## aqueous equilibrium [Cu(CN)3]²⁻ + CN⁻ ⇌ [Cu(CN)4]³⁻, ligand, in any protonation state: cyanide
ωB97M-V/SMD//B3LYP-D4 with 12 explicit outer waters results
remark: this method missed its lab check; the method's mean absolute error on like measurements is 1.8 log units
binding constant expressed as log10 K at 25 °C: 0.5
standard reaction Gibbs energy at 25 °C: -2.7 kJ/mol

## pair of bare Pt(111) and, as its reference, amorphous SiO₂ with 4.1 OH/nm², initial uptake of tricarbonyl(trimethylenemethane)ruthenium after the inhibitor acetylacetone (enol) (100 Pa; a layer with a one-molecule gap in each cell wherever it stays), P_prec = 10 Pa
transition-state theory on r²SCAN+rVV10 (no better than guessing on published processes) results
remark: this method missed its lab check on sticking probabilities; first steps on ideal surfaces, not a film's selectivity; one patch of a glass that a learned potential made; the limits are for a further step that takes 1 s or no time; the reference surface relaxed to a lower form; the slab has a lower form; this approach missed its lab check on selectivity; uptake on Pt(111) may be too high
lower limit of log10 of the uptake-rate ratio Pt(111)/SiO₂ at 250 °C: 7.3
lower limit of log10 of the uptake-rate ratio Pt(111)/SiO₂ at 350 °C: 7.0
upper limit of log10 of the uptake rate on Pt(111) over that on SiO₂ at 250 °C: 8.8
upper limit of log10 of the uptake rate on Pt(111) over that on SiO₂ at 350 °C: 10.3

## conversion of IrF₆* + SiCl₃* into IrF₅* + SiCl₃F* on the Si-terminated IrSi(011) slab (bulk cell with b < a < c)
r²SCAN+rVV10//rev-vdW-DF2 results
remark: the same calculation in rev-vdW-DF2 missed its lab check; only an estimate, as no saddle converged; further bonds break past the saddle
Ea relative to separately adsorbed reactants: 0.22 eV

## fluorinated (0001) face of wurtzite-phase ZnO carrying 5.6 bridging fluorine atoms per square nanometer, after adsorbing 0.9 molecules of HF per square nanometer, 1.08 nm² slab cell
r²SCAN+rVV10 results
remark: a rebuilt layer, which a real surface needn't reach; the polar slab has an unscreened field
mean Bader charge of added H bonded to 1 O: 0.59 e
mean bonded H-O interatomic distance, added H attached to 1 O: 0.962 angstrom

## wurtzite GaN (P63mc), interstitial Sn, in the lowest form on its migration path
DFT-HSE06 results
remark: a rival form or path lies close; not checked against measurements
relaxation volume of the defect with charge +2, electron chemical potential at the VBM: 26.5 Å^3
relaxation volume in charge state +2 with the Fermi level at the conduction band minimum: 38.7 Å^3

## TiBr₃ adsorbed on Al-terminated γ-TiAl(110)
detailed balance with unit sticking on RPBE//rev-vdW-DF2 results
remark: the same calculation in rev-vdW-DF2 missed its lab check on binding energies; may include the slab's own magnetism
log10(kd/s⁻¹) for desorption at 200 °C: -0.6
log10(kd/s⁻¹) for desorption at 300 °C: 2.5
log10(kd/s⁻¹) for desorption at 400 °C: 4.7

## isolated neutral Se–Te diatomic system, zero of energy at infinitely separated atoms, lowest electronic state obtained
scalar-relativistic ωB97M-V results
remark: not checked against measurements
two-body interaction energy at 1.3 Å separation: 59.62 eV
two-body interaction energy at 1.4 Å separation: 39.13 eV
two-body interaction energy at 1.5 Å separation: 24.93 eV
two-body interaction energy at 1.6 Å separation: 15.10 eV
two-body interaction energy at 1.8 Å separation: 3.825 eV
two-body interaction energy at 2 Å separation: -1.050 eV

## Pt₂Al (Pmma, #51), r2SCAN-optimized geometry with lattice parameters b < c < a
PBEsol + Boltzmann transport with a constant mean free path results
remark: the same calculation in r2SCAN missed its lab check; the mean Hall coefficient's sign depends on the scattering that is assumed
low-field ordinary Hall constant at 295 K for a field applied along the a direction (positive if hole-like): -1.76 ×10⁻¹⁰ m³/C
ordinary RH at 295 K (H ∥ b, low-field limit, negative if electron-like): -2.83 ×10⁻¹⁰ m³/C
normal Hall coefficient at 295 K in a weak magnetic field parallel to c (negative for n-type conduction): 15.2 ×10⁻¹⁰ m³/C
direction-averaged ordinary low-field Hall coefficient RH at 295 K (negative for electrons): 3.53 ×10⁻¹⁰ m³/C

## gas-phase reaction GaH2(OSiMe3) → GaH2 + OSiMe3
a collision-limit estimate on CCSD(T)//PBE0-D3(BJ) results
remark: not checked against measurements
log10 of the upper limit to the high-pressure-limit rate constant (s⁻¹) at 200 °C: -34.2
log10 of the upper limit to the high-pressure-limit rate constant (s⁻¹) at 300 °C: -25.0
log10 of the upper limit to the high-pressure-limit rate constant (s⁻¹) at 400 °C: -18.6

## Mo(CO)₃* → Mo(CO)₂* + CO* on Si-terminated tetragonal MoSi₂(112)
optB88-vdW//rev-vdW-DF2 results
remark: this method puts whole depositions too far uphill
energy change of the surface reaction, each species adsorbed on its own: 0.50 eV

## the gas-phase addition OsO4 + H2 → OsH(O)3(OH)
transition-state theory with Eckart tunneling on ωB97M-V//ωB97X-D3(BJ) results
remark: not checked against measurements; may be far slower at low pressure
common logarithm of the high-pressure limiting rate coefficient in cm³ molecule⁻¹ s⁻¹ at 100 °C: -41.3
common logarithm of the high-pressure limiting rate coefficient in cm³ molecule⁻¹ s⁻¹ at 200 °C: -35.9
common logarithm of the high-pressure limiting rate coefficient in cm³ molecule⁻¹ s⁻¹ at 300 °C: -31.8
common logarithm of the high-pressure limiting rate coefficient in cm³ molecule⁻¹ s⁻¹ at 400 °C: -28.8

## gaseous TaCl, name: tantalum monochloride
B2GP-PLYP-D3(BJ)//ωB97X-D3(BJ) results
remark: not checked against measurements; a ground state's spin is unsure; spin-contaminated
electron affinity at the fixed neutral geometry: 1.02 eV
adiabatic electron affinity (EA_a): 1.16 eV

## TiN (100), bare, 1,3-dimethylimidazol-2-ylidene adsorbed, 10 Pa gas pressure, 1.16 nm² cell
transition-state theory on r²SCAN+rVV10 results
remark: not checked against measurements
log10 of the equilibrium fractional coverage by the intact molecule at 250 °C, ignoring reactions: -0.1

## Ga adatom on free-standing 1L 1H-WS₂ with one V_W point defect
r²SCAN+rVV10 results
remark: not checked against measurements; the atom falls into the opening, which then holds it; leaving the opening costs more
penetration barrier through the sheet from the landing site: 0.00 eV

## isolated Cu adatom on Ni(111) under 1.5% biaxial compressive strain
RPBE results
remark: the same calculation in r2SCAN+rVV10 missed its lab check on metal adatoms
adatom binding energy relative to the free atom (negative = bound): -2.524 eV

## standard-density a-SiO₂ network prepared by the bond-switch technique, one He atom, at the transition state in the bottleneck of one simulation cell, within a ring of 7 Si and 7 O, centered 2.42 Å from the nearest atom of the unperturbed glass, shortest contact He···O 2.46 Å
r²SCAN+rVV10 results
remark: the glass is a bond-switching model
highest harmonic frequency of the guest (host atoms fixed): 330 cm⁻¹
2nd highest harmonic frequency of the guest (host atoms fixed): 250 cm⁻¹